DFT results

Compound, Symmetry, Case, Functional, Remark, Result
Cu₅AgPd₂, I4/mmm, "neutral silver-on-copper antisite defect (next to 2 Ag, 6 Cu and 4 Pd), 32-atom host supercell", HSE12, -, electronic density of states near the Fermi level (within about 0.4 eV) 0.212 states/eV per atom
Al₆Cu₂Mo, P3̄m1, "neutral molybdenum-on-aluminum antisite defect (4-fold site), 36-atom host supercell", r2SCAN, doubtful: the cell's symmetry or starting geometry may have kept it from a lower structure, electronic density of states near the Fermi level (within about 0.4 eV) 0.425 states/eV per atom
ZnNiPd₂, Fm3̄m, "silver at the palladium position, 1 out of 16", r2SCAN, "doubtful: the cells may be in different spin or electronic states, so their differences needn't come from the stated change", electronic density of states near the Fermi level (within about 0.4 eV) 0.653 states/eV per atom; spin polarization near the Fermi level -63.03 %; total magnetization of the cell 6.669 μ_B; highest spin moment of any atom 0.851 μ_B
hexagonal ZrO, -, "platinum at the zirconium position (3-fold site), with 11.1% platinum", LDA, -, electronic density of states near the Fermi level (within about 0.4 eV) 0.270 states/eV per atom
MoW₂Nb₂Ta, Amm2, -, LDA, -, electronic density of states near the Fermi level (within about 0.4 eV) 0.704 states/eV per atom
Zn₈PtCa₃, R3̄m, "silver at the zinc position (6-fold site), 1 out of 32", vdW-DF-cx, -, electronic density of states near the Fermi level (within about 0.4 eV) 0.425 states/eV per atom
NbV2, P63/mmc, -, LDA (VWN), -, electronic density of states near the Fermi level (within about 0.4 eV) 1.049 states/eV per atom
Fe5Co7, P3m1, "Mn substituting for Co (site 7 of 7), 14.3% Mn", HISS, "doubtful: the cells may be in different spin or electronic states, so their differences needn't come from the stated change", electronic density of states near the Fermi level (within about 0.4 eV) 0.353 states/eV per atom; spin polarization near the Fermi level -40.12 %
rock-salt TiC, Fm-3m, "F substituting for C, 1 in 27", r2SCAN, -, electronic density of states near the Fermi level (within about 0.4 eV) 0.184 states/eV per atom
PdCoCaGe₂, I4̄m2, "neutral missing cobalt atom, 25-atom host supercell", HSE12, -, electronic density of states near the Fermi level (within about 0.4 eV) 0.335 states/eV per atom; spin polarization near the Fermi level 3.81 %; total magnetization of the cell 6.629 μ_B; highest spin moment of any atom 1.886 μ_B
Ga₂AuMg₂, C2/m, "mercury at the gold position, 1 out of 6", r2SCAN+SOC, -, electronic density of states near the Fermi level (within about 0.4 eV) 0.280 states/eV per atom
MgAg3, C2/m, "neutral Ag vacancy (site 1 of 3), 32-atom cell", r2SCAN, -, electronic density of states near the Fermi level (within about 0.4 eV) 0.255 states/eV per atom
Sc₃As₂, Pnma, "neutral missing arsenic atom (8-fold site), 40-atom host supercell", PBEsol, -, electronic density of states near the Fermi level (within about 0.4 eV) 0.868 states/eV per atom
Pd₄BaB, Pnma, "gold at the palladium position (11-fold site), 1 out of 16", HSE06, -, electronic density of states near the Fermi level (within about 0.4 eV) 0.240 states/eV per atom
BiCu₄Mg, F4̄3m, "platinum at the copper position, 1 out of 16", LDA, -, electronic density of states near the Fermi level (within about 0.4 eV) 0.334 states/eV per atom
Ca6AuZn5, C2/m, "Mg substituting for Zn (next to 8 Ca), 1 in 15", r2SCAN, -, electronic density of states near the Fermi level (within about 0.4 eV) 0.637 states/eV per atom